Simulation summary

At the r2SCAN+rVV10 level, melt-quenched amorphous 55.8HfO<sub>2</sub>·16.3Al<sub>2</sub>O<sub>3</sub>·27.9SiO<sub>2</sub> (remark: a learned potential made the glass) shows a Cahill-Pohl minimum thermal conductivity at 300 K of 1.0 W/m·K, a κ<sub>min</sub> (Cahill-Pohl, high-T limit) of 1.2 W/m·K, a P-wave velocity V<sub>P</sub> of 5.31 km s⁻¹ and a transverse sound speed c<sub>T</sub> of 2.87 km s⁻¹.

At the r2SCAN+rVV10 level, melt-quenched amorphous 47.1La<sub>2</sub>O<sub>3</sub>·44.1HfO<sub>2</sub>·8.8ZrO<sub>2</sub> (remark: a learned potential made the glass) shows a gravimetric density of 7.134 g cm⁻³, a Young's modulus E of 98.759 GPa, an average cation coordination number of 6.607, a mean bond length of 2.358 Å and a ΔE<sub>f</sub> of -3.743 eV per atom.

At the r2SCAN+rVV10 level, melt-quenched amorphous 88.9ZnO·11.1Ga<sub>2</sub>O<sub>3</sub> (remark: a learned potential made the glass; this method failed its lab check; its conductivities tend to be low) shows a thermal conductivity (Allen-Feldman, 300 K) of 0.759 W/m·K and a thermal diffusivity (300 K) of 0.285 mm²/s.

According to r2SCAN+rVV10, amorphous Ge30Se36Te34 (remark: a learned potential made the glass; this method failed its lab check; its conductivities tend to be low) has a thermal conductivity (Allen-Feldman, 300 K) of 0.131 W/m·K and a thermal diffusivity (300 K) of 0.107 mm²/s.